HfSiO4 (I41/amd), F on O's site next to Ti on Hf's site, charge +1, atom: Hf with 7 O at 2.04 to 2.33 Å and 1 F at 2.22 Å, 2.2 Å from the defect by DFT (r2SCAN) => net Bader charge on Hf in the ground state 2.74 e, Bader charge difference Δq of Hf (defective minus pristine crystal) 0.00 e
m-hafnium(IV) oxide, F_O–Sc_Hf pair, charge 0, on the O site with 3 Hf at 2.04 to 2.14 Å, atom: Hf with 6 O at 2.03 to 2.22 Å and 1 F at 2.13 Å, 2.1 Å from the defect by DFT (r2SCAN) => net Bader charge on Hf in the ground state 2.65 e, Bader charge difference Δq of Hf (defective minus pristine crystal) 0.00 e